Simulation summary

Zr6Rh5Zn (space group Immm) by r²SCAN => unscreened plasma energy of free electrons 3.37 eV, least unscreened plasma energy over polarisations 2.74 eV, lowest plasmon 12.56 eV, plasmonic quality −ε1/ε2 at 633 nm 0.35, sunlight absorbed by an opaque piece 39 %, daylight through a 10 nm film 35 %
C₂H₈CdN₄O₈Re₂S₂ (space group P2₁/c) by r2SCAN+rVV10 => mean Bader basin volume (Cd) 15.8 Å³, mean Bader basin volume (Re) 11.5 Å³, mean Bader basin volume (C) 6.2 Å³, mean Bader basin volume (O) 16.9 Å³, mean Bader basin volume (N) 15.7 Å³, mean Bader basin volume (H) 2.8 Å³
La2RuGa6 (space group Fm-3m) by r²SCAN => plasma frequency 3.55 eV, rms Fermi velocity 3.92 ×10⁵ m/s, resistivity times mean free path 17.2 ×10⁻¹⁶ Ω m²
SrZn₆Al₄ intermetallic (space group P6̄m2) by r²SCAN => resistivity times mean free path along worst axis 19.3 ×10⁻¹⁶ Ω m²
Ba₂CePoO₆ (space group R3̄) by r²SCAN => field gradient Vzz (Ba) 7.89 ×10²¹ V/m², field gradient's asymmetry (Ba) 0.00, quadrupole coupling size (Ba) 45.0 MHz, highest NQR line (Ba) 22.5 MHz, field gradient Vzz (Ce) 5.77 ×10²¹ V/m², field gradient's asymmetry (Ce) 0.00
sodium copper uranium sulfide NaCuUS₃ (space group Cmcm) by r²SCAN => mean electron mass 2.70 electron masses
neodymium zirconium selenide Nd₂ZrSe₅ (space group Pnma) by r²SCAN (remark: 4f levels left out) => energy above hull 0.0 meV/atom, density 6.52 g/cm³
Sr4RhAg (space group C2/c) by r²SCAN => states at the Fermi level 0.58 per eV per atom